First-principles data

compound	space group	system	observed	theory	remark	result
triclinic Cu₂Pb₂Tl₂GeSiO₈	P-1, No. 2	temperature: 300	-	Boltzmann equation in the hybrid HSE06	relaxed again to a volume 9% larger than its try's	orientationally averaged κph at T = 300 K from the BTE with HSE06 force constants 0.43 W/m-K; lowest principal lattice thermal conductivity (LTC) at 300 K from an HSE06 phonon BTE calculation 0.26 W/m-K; ratio of κL along the most conductive direction to that along the least conductive at 300 K (Boltzmann transport, HSE06) 2.42; mean phonon Γ/ω (HSE06, 300 K) 6.3 %; off-diagonal share of the phonon thermal conductivity at 300 K calculated with HSE06 51 %
rhombohedral LaTlS₂	R-3m, No. 166	temperature: 300	-	Boltzmann equation in the hybrid HSE06	-	orientationally averaged κph at T = 300 K from the BTE with HSE06 force constants 1.14 W/m-K; lowest principal lattice thermal conductivity (LTC) at 300 K from an HSE06 phonon BTE calculation 0.57 W/m-K; ratio of κL along the most conductive direction to that along the least conductive at 300 K (Boltzmann transport, HSE06) 2.53; average phonon linewidth as a percentage of frequency at 300 K from a BTE calculation at the HSE06 level 6.18 %; wave-like tunneling fraction of κL at 300 K from the Boltzmann transport equation with HSE06 7.52 %
triclinic Cu₃Ag₃SrBa₂Si₃Te₁₂	P1, No. 1	temperature: 300	-	Boltzmann equation in the hybrid HSE06	-	orientationally averaged κph at T = 300 K from the BTE with HSE06 force constants 0.40 W/m-K; lowest principal lattice thermal conductivity (LTC) at 300 K from an HSE06 phonon BTE calculation 0.37 W/m-K; ratio of κL along the most conductive direction to that along the least conductive at 300 K (Boltzmann transport, HSE06) 1.16; mean phonon Γ/ω (HSE06, 300 K) 6.4 %; off-diagonal share of the phonon thermal conductivity at 300 K calculated with HSE06 40 %
rhombohedral Ni₁₀Ge₃O₁₆	R-3m, No. 166	temperature: 300	-	Boltzmann equation in the hybrid HSE06	without scattering by spins	orientationally averaged κph at T = 300 K from the BTE with HSE06 force constants 16.67 W/m-K; lowest principal lattice thermal conductivity (LTC) at 300 K from an HSE06 phonon BTE calculation 16.44 W/m-K; ratio of κL along the most conductive direction to that along the least conductive at 300 K (Boltzmann transport, HSE06) 1.04
AlN	F-43m	temperature: 300	AlN (P63mc): thermal conductivity 180 W/(m K) (ceramic, sintered)	Boltzmann equation in the hybrid HSE06	-	orientationally averaged κph at T = 300 K from the BTE with HSE06 force constants 313.58 W/m-K; lowest principal lattice thermal conductivity (LTC) at 300 K from an HSE06 phonon BTE calculation 313.58 W/m-K; ratio of κL along the most conductive direction to that along the least conductive at 300 K (Boltzmann transport, HSE06) 1.00; average phonon linewidth as a percentage of frequency at 300 K from a BTE calculation at the HSE06 level 0.18 %; wave-like tunneling fraction of κL at 300 K from the Boltzmann transport equation with HSE06 0.57 %
monoclinic Ti₄K₂O₉	C2/m, No. 12	temperature: 300	-	Boltzmann equation in the hybrid HSE06	-	orientationally averaged κph at T = 300 K from the BTE with HSE06 force constants 2.27 W/m-K; lowest principal lattice thermal conductivity (LTC) at 300 K from an HSE06 phonon BTE calculation 0.98 W/m-K; ratio of κL along the most conductive direction to that along the least conductive at 300 K (Boltzmann transport, HSE06) 3.87; average phonon linewidth as a percentage of frequency at 300 K from a BTE calculation at the HSE06 level 3.00 %; wave-like tunneling fraction of κL at 300 K from the Boltzmann transport equation with HSE06 27.00 %
orthorhombic VGaO₄	Cmcm, No. 63	temperature: 300	-	Boltzmann equation in the hybrid HSE06	-	orientationally averaged κph at T = 300 K from the BTE with HSE06 force constants 11.17 W/m-K; κL along the lowest-κL direction (HSE06, 300 K) 8.80 W/m-K; ratio of κL along the most conductive direction to that along the least conductive at 300 K (Boltzmann transport, HSE06) 1.59; average phonon linewidth as a percentage of frequency at 300 K from a BTE calculation at the HSE06 level 1.89 %; wave-like tunneling fraction of κL at 300 K from the Boltzmann transport equation with HSE06 3.28 %
cubic Be₃ZnSe₄	P-43m, No. 215	temperature: 300	-	Boltzmann equation in the hybrid HSE06	-	orientationally averaged κph at T = 300 K from the BTE with HSE06 force constants 29.30 W/m-K; lowest principal lattice thermal conductivity (LTC) at 300 K from an HSE06 phonon BTE calculation 29.30 W/m-K; ratio of κL along the most conductive direction to that along the least conductive at 300 K (Boltzmann transport, HSE06) 1.00; average phonon linewidth as a percentage of frequency at 300 K from a BTE calculation at the HSE06 level 0.45 %; wave-like tunneling fraction of κL at 300 K from the Boltzmann transport equation with HSE06 0.63 %
rutile HfO2	P42/mnm	temperature: 300, grain: 20	HfO2 (monoclinic, P21/c): thermal conductivity 1.14 W/(m K)	Boltzmann equation in the hybrid HSE06	-	orientationally averaged κph at T = 300 K from the BTE with HSE06 force constants 27.78 W/m-K; lowest principal lattice thermal conductivity (LTC) at 300 K from an HSE06 phonon BTE calculation 23.48 W/m-K; ratio of κL along the most conductive direction to that along the least conductive at 300 K (Boltzmann transport, HSE06) 1.55; average phonon linewidth as a percentage of frequency at 300 K from a BTE calculation at the HSE06 level 1.40 %; wave-like tunneling fraction of κL at 300 K from the Boltzmann transport equation with HSE06 1.00 %; average lattice thermal conductivity at 300 K for a grain size of 20 nm (HSE06) 9 W/m-K
KAlO2	Pna21	temperature: 300	-	Boltzmann equation in the hybrid HSE06	-	orientationally averaged κph at T = 300 K from the BTE with HSE06 force constants 2.55 W/m-K; lowest principal lattice thermal conductivity (LTC) at 300 K from an HSE06 phonon BTE calculation 2.34 W/m-K; ratio of κL along the most conductive direction to that along the least conductive at 300 K (Boltzmann transport, HSE06) 1.16; average phonon linewidth as a percentage of frequency at 300 K from a BTE calculation at the HSE06 level 5.04 %; wave-like tunneling fraction of κL at 300 K from the Boltzmann transport equation with HSE06 28.69 %
cubic Rh₂CdS₄	Fd-3m, No. 227	temperature: 300, grain: 50	-	Boltzmann equation in the hybrid HSE06	-	orientationally averaged κph at T = 300 K from the BTE with HSE06 force constants 21.20 W/m-K; lowest principal lattice thermal conductivity (LTC) at 300 K from an HSE06 phonon BTE calculation 21.20 W/m-K; ratio of κL along the most conductive direction to that along the least conductive at 300 K (Boltzmann transport, HSE06) 1.00; average phonon linewidth as a percentage of frequency at 300 K from a BTE calculation at the HSE06 level 0.31 %; wave-like tunneling fraction of κL at 300 K from the Boltzmann transport equation with HSE06 1.36 %; average lattice thermal conductivity at 300 K for a grain size of 50 nm (HSE06) 6.5 W/m-K
monoclinic MgBiSbTeO₈	C2, No. 5	temperature: 300	-	Boltzmann equation in the hybrid HSE06	-	orientationally averaged κph at T = 300 K from the BTE with HSE06 force constants 5.71 W/m-K; κL along the lowest-κL direction (HSE06, 300 K) 3.90 W/m-K; κL,max/κL,min (HSE06, 300 K) 2; mean phonon Γ/ω (HSE06, 300 K) 1.3 %; wave-like tunneling fraction of κL at 300 K from the Boltzmann transport equation with HSE06 6.69 %